Simulation summary

| crystal | symmetry | case | functional | remark | result |
|---|---|---|---|---|---|
| OH-terminated α-cristobalite SiO₂(101) bearing 4.9 single Si–OH groups per square nanometer | - | N atom (in C6H18HfN3; bonded to 2 H and Hf; accepting an H bond from O) of the adsorbed product of the step O-Hf(NEtMe)3* + NH3 → O-Hf(NH2)(NEtMe)2* + HNEtMe (earlier: Hf(NEtMe)4 binds at O-H and loses NEtMe as HNEtMe), θ = 0.61 nm⁻² | r2SCAN+rVV10 | the product may have lower forms | bond length N-H 1.01 Å; bond length N-Hf 2.10 Å; hydrogen-bond length from H to its acceptor (accepted from O) 1.68 Å; height above the adsorbate-free surface's top heavy atom 1.5 Å |
| the aqueous oxidation of the Si-Si bond of SiH2F-SiH3 (a cluster model of silicon) by peracetic acid | - | 3 further explicit waters, etchant at 1 mol/L, multistep oxidation | LC-ωPBE-D3(BJ)/SMD//B3LYP-D4 | this method missed its lab check | Gibbs energy barrier at 25 °C (largest rise from the reactants or any minimum reached first) 93.9 kJ/mol; log10 of the Eyring rate per bond in s⁻¹ (25 °C, 1 mol/L of etchant) -3.7 |
| CoSi2 | Fm-3m | - | r²SCAN | not checked against measurements | bulk ballistic conductance per area at 300 K (along [011]) 0.799 ×10¹⁵ S/m² |
| amorphous In-Ga-Zn-O (In:Ga:Zn = 2:1:1) | - | Ga atom (bonded to 4 O at 1.80 to 1.93 Å) (the lower in coupling of 2 such), quenched sample no. 5, free of defects | r2SCAN with semicore states | such values missed their lab check; a learned potential made the glass | quadrupole coupling C_Q of ⁷¹Ga -20.2 MHz |
| ligand detachment step [Al(CH₃CH(CH₂)CH₃)(Me-amd)]_ad → [Al(CH₃CH(CH₂)CH₃)]_ad + [Me-amd]_ad on the Al/Ni-terminated NiAl(110) slab | - | Me-amd: N,N'-dimethylacetamidinate | RPBE//rev-vdW-DF2 | this method puts whole depositions too far uphill | reaction energy (each species adsorbed separately) 0.34 eV |
| fluorinated wurtzite ZnO(10-10), with 11.9 F per nm² | - | reaction Zn* + pyridine(g) → Zn(py)* (py = pyridine) at a top Zn atom (originally bonded to 4 F and 1 O), 1.34 nm² cell | rev-vdW-DF2//r2SCAN+rVV10 | not checked against measurements; a state may be metastable; the surface is metastable, as it has a lower form | reaction energy of the ligand's uptake -1.01 eV |
| cubic silicon (Si) | Fd3̄m | γ-line for a rigid shift of 1/6[112̄] on the (111) plane, glide set, p = 10×10²⁰ cm⁻³ | LDA on r2SCAN geometries | not checked against measurements | unstable stacking fault energy (relaxed only along the normal) 1538 mJ/m²; fault energy after the whole slip (relaxed only along the normal) 26.0 mJ/m² |
| dissociation of adsorbed CH₂N into adsorbed HCN and H on Cu(111) | - | - | rev-vdW-DF2 | - | C-H distance in the transition state (breaking bond) 1.58 Å; magnitude of the transition state's imaginary frequency (rigid slab) 682 cm-1; net Bader charge on the adsorbate in the transition state -0.46 e; zero-point correction to the forward barrier -0.21 eV |
| gaseous NbF5(CO) | - | name: carbonylpentafluoroniobium | ωB97X-D3(BJ) | - | zero-point energy 0.514 eV; lowest harmonic wavenumber 74 cm-1; highest harmonic wavenumber 2320 cm-1 |
| Al2O3 | - | recoiling O atom, corundum structure, bonded to 4 Al, 190-atom cell at 0 K, kicked about 3° off the line of one of its bonds, away from that neighbour, 45° from pointing at a bonded neighbour, 60° from the c axis, on a line that passes 1.0 Å from the O atom 4.5 Å ahead, one trajectory after a recoil of 35.7 eV | r2SCAN molecular dynamics | - | number of vacant Al sites left 0.00; number of vacant O sites left 1; number of atoms left out of place (interstitial, shifted or on another element's site) 2; number of atoms that took a like atom's site 0.00; final distance of the struck atom from its site 5.1 Å |
| combined attack of HF and H₃O⁺ on a Si(CH₂SiH₃)(OH)₂-NHSiH₃ cluster representing SiCN with Si–N bond rupture in aqueous medium | - | explicit solvation by 3 extra waters, 1 molar etchant in preassociated form, associative channel | ωB97M-V/C-PCM//B3LYP-D4 | this method missed its lab check | Gibbs energy of the reactant complex relative to the separated reactants (25 °C) 16.3 kJ/mol; Gibbs energy of the first transition state relative to the separated reactants (Si-F forms, 25 °C) 16.9 kJ/mol; Gibbs energy of the intermediate relative to the separated reactants (adduct, 25 °C) 0.9 kJ/mol; Gibbs energy of the second transition state relative to the separated reactants (Si-N breaks, 25 °C) -6.4 kJ/mol; Gibbs energy of the product complex relative to the separated reactants (25 °C) -83.9 kJ/mol |
| gaseous SiMe2(SH) | - | name: dimethyl(sulfanyl)silicon | binary-encounter-Bethe (BEB) theory on Hartree-Fock orbitals with an ωB97M-V threshold | not checked against measurements | peak total electron-impact ionization cross section 13.3 Å²; electron energy at the peak of the ionization cross section 65 eV |
| amorphous In-Ga-Zn oxide (In:Ga:Zn = 1:1:2) | - | O atom (bonded to 1 In, 1 Ga and 2 Zn; 2.57 Å from the defect) at an O vacancy holding one H (charge +1; as H on metal; the missing O was bonded to 1 In, 1 Ga and 2 Zn; nearest metals Zn at 1.9 Å, Zn at 1.9 Å, In at 2.3 Å, Ga at 2.9 Å and Ga at 3.6 Å) | HSE06 on r2SCAN geometries | such values missed their lab check; a learned potential made the glass; the sign means little, as η is near 1 | quadrupole coupling C_Q of ¹⁷O -2.11 MHz |
| MoO₂I₂(ads) → MoO₂I(ads) + I(ads) on Mo(110) at an O precoverage of 10.7 nm⁻² | - | 1.12 nm² of surface per periodic cell | optB88-vdW//rev-vdW-DF2 | the same calculation in rev-vdW-DF2 missed its lab check on clean surfaces' barriers; the layer has a lower arrangement that the search missed; the barrier may be far too high, as the path may not begin at the reactant's lowest pose; the layer rearranges into a higher form than its reference, and a lower one may exist; no saddle was found on the path | energy of the proposed path's top relative to the gas-phase reactant -2.84 eV; energy of the proposed path's top less that on the clean surface, both relative to the gas 3.01 eV |
| gaseous Zn(dmae)⁺ | - | singlet, cation of: (2-dimethylaminoethoxo)zinc | ωB97X-D3(BJ) | the ion is at best metastable | Zn-O distance 1.800 Å; Zn-N distance 1.997 Å; N-Zn-O angle 100 degrees |
| amorphous oxide of In and Ga in the atomic ratio 1:1 | - | O atom (bonded to 3 In and 1 Ga at 1.91 to 2.44 Å), quenched sample no. 1, free of defects | LAK on r2SCAN geometries | such values missed their lab check; a learned potential made the glass | quadrupole coupling C_Q of ¹⁷O -1.92 MHz |
| monoclinic IGZO (InGaZnO₄) | P2/m | V_In-W_In pair, Ga and Zn ordered in rows, charge +2, spin 1, on the In site with 6 O at a mean 2.19 Å and the In site with 6 O at a mean 2.19 Å, about C2 symmetry, nucleus: In with 6 O at 2.11 to 2.22 Å, 2.22 Å from the atom with the most spin, mean of 2 alike | HSE | the isotropic part lacks core polarization | isotropic ¹¹⁵In hyperfine coupling a -41.3 MHz; axial ¹¹⁵In hyperfine coupling b (A∥ = a + 2b) -1.12 MHz |
| amorphous HfO₂ layer between (001)-oriented TiN electrodes | - | O atom (bonded to 3 Hf at 2.15 to 2.21 Å and 1 Ti at 2.21 Å; 2.2 Å into the amorphous HfO2 from the electrode's outer plane) in a stack | LAK ΔSCF on r2SCAN geometries | atoms' shifts narrowly missed their lab check; one small model of the interface; the stack has a lower, rebuilt form; the shift's zero is unsure by a few tenths of an eV | core-level O 1s binding-energy shift (relative to the mean line 3 to 5.5 Å from the metal in the amorphous HfO2) 0.07 eV |
| amorphous In-Ga-Zn oxide (In:Ga:Zn = 1:3:2) | - | O atom (bonded to 1 In and 3 Zn; 2.99 Å from the defect) at an O vacancy holding one H (charge -1; as H on metal; the missing O was bonded to 2 In and 1 Ga; nearest metals Ga at 1.8 Å, In at 1.8 Å, In at 2.0 Å, Ga at 3.2 Å and Ga at 3.2 Å) | HSE06 on r2SCAN geometries | such values missed their lab check; a learned potential made the glass; it may ionize in a larger cell; metals trap two of the electrons, and in HSE06 such forms are almost never as stable as charge +1 | quadrupole coupling C_Q of ¹⁷O -2.74 MHz |
| HI* → H* + I* on I-precovered Rh(111) (6.0 I atoms/nm²) | - | 1.01 nm² of surface per periodic cell | r2SCAN+rVV10//rev-vdW-DF2 | not checked against measurements; the slab's lower magnetic state isn't used | reaction energy (each species adsorbed separately) -1.00 eV |
| Pd at the Cu(111)/bcc Ta(110) coincidence interface | - | one impurity atom per 0.78 nm², near-coincidence match of 14:10 surface cells, in-plane rotation 10.2°, misfit accommodated by straining the tantalum 3.1% and -2.7% | r²SCAN | this method missed its lab check; an idealized interface, with no sites tried inside the Ta; the conductor would break within itself first | Rice-Wang change in the work of separation per solute atom (negative if embrittling) (solute on the Ta fracture surface) -0.35 eV; change in the work of separation per area (solute on the Ta fracture surface) -0.07 J/m² |
| monoclinic ordered Hf₀.₅Zr₀.₅O₂ | Pc | Hᵢ-V_O pair, polar orthorhombic phase, Hf and Zr in alternate (001) planes, charge +1, at a 3-fold site of O, C1 symmetry, local vibrational mode: the highest of 3 | RPBE at r2SCAN's lattice | the H fills the vacancy; the structure may be metastable in r2SCAN | harmonic wavenumber 1305 cm-1 |
| gas-phase ion-pair dissociation e⁻ + AlH₂I → AlH₂⁺ + I⁻ + e⁻ | - | - | PBE0-D3(BJ)//ωB97X-D3(BJ) | not checked against measurements | thermochemical threshold energy at 0 K 7.81 eV |
| isolated neutral Sc–Nb atom pair | - | lowest state identified, atoms colliding head-on, vs. initial relative kinetic energy | scalar-relativistic MP2 | not checked against measurements; far from CCSD(T), as second order isn't enough | distance of closest approach (at 1 eV) 1.666 Å; distance of closest approach (at 3 eV) 1.594 Å; distance of closest approach (at 10 eV) 1.457 Å |
| rutile GeO2 | P42/mnm | vacancy of O, charge +1, spin 1/2, about C2v symmetry | r2SCAN on HSE06 geometries | this charge is never the stable one | net spin on all the Ge atoms 0.54 electrons; net spin on all the O atoms 0.46 electrons |
| one Ir adatom on free-standing monolayer 1H-MoS₂ with two S vacancies, one per face at the closest possible separation, under 2% biaxial tensile strain | - | adsorbed state, 79-atom supercell of the sheet | r2SCAN+rVV10 | - | highest filled level relative to the vacuum (on the atom's side) -5.63 eV; lowest empty level relative to the vacuum (on the atom's side) -4.94 eV |
| rhombohedral AgLi₂Ge | R3̄m | r2SCAN lattice parameters and atomic positions | r2SCAN + Boltzmann transport with a constant mean free path | this method missed its lab check; so anisotropic that a polycrystal's value can lie far from the mean | apparent carrier density from the size of the mean Hall coefficient at 295 K 1.46 ×10²² cm⁻³; Hall mobility at 295 K per nm of mean free path 1.87 cm²/(V s) |
| isolated neutral Al–Tc atom pair | - | lowest state identified, atoms colliding head-on, vs. initial relative kinetic energy | scalar-relativistic r2SCAN | not checked against measurements | distance of closest approach (at 300 eV) 0.746 Å; distance of closest approach (at 1000 eV) 0.513 Å; distance of closest approach (at 3000 eV) 0.342 Å |
| layered hexagonal Al₀.₇₅Sc₀.₂₅N doped with 2.08 cat% La, held flat | - | fully relaxed Al₃₅Sc₁₂LaN₄₈ supercell, one special quasi-random structure | LDA | not checked against measurements | lattice constant a 3.396 Å; lattice constant c 4.237 Å |
| bare C54-TiSi2(001) | - | reaction [C4H7O]* + Ru(tmm)(CO)3 → [C4H7O]Ru(tmm)(CO)2* + CO (Ru(tmm)(CO)3 = tricarbonyl(trimethylenemethane)ruthenium) at a full inhibitor layer of butanal (bound by butanal → C4H7O* + H*; 3.8 per nm²), less one molecule per cell,, 1.57 nm² cell, gas at 10 Pa | transition-state theory on rev-vdW-DF2//r2SCAN+rVV10 | not checked against measurements; a spectator ligand has slipped on or left its metal; the slab has a lower form; with estimated vibrations | log10 of the net rate per site in s⁻¹, ignoring competing reactions (150 °C) -16.4; log10 of the net rate per site in s⁻¹, ignoring competing reactions (250 °C) -13.6; log10 of the net rate per site in s⁻¹, ignoring competing reactions (350 °C) -11.7 |
| the reaction Al(CH3)2ClI* → Al(CH3)2Cl* + I* on Al-terminated θ-CuAl2(001) precovered with 8.2 Cl per nm² | - | 1.46 nm² cell | RPBE//rev-vdW-DF2 | the surface itself rearranges; the layer rearranges into a higher form than its reference, and a lower one may exist; only an estimate, as no saddle converged; it binds differently on the clean surface; the top lies below the separated reactants or products | energy of the transition state less that on the clean surface, both relative to the gas 1.91 eV |
| GaAs | F-43m | inclusion of four hexagonally stacked layers on (111), both faces together, repeated every 52 Å | HSE06 on r2SCAN geometries | not checked against measurements; a shift away from the gap comes only from the repetition | calculated band gap narrowing 0.031 eV; valence band edge relative to the perfect crystal's 0.048 eV; conduction band edge relative to the perfect crystal's 0.018 eV |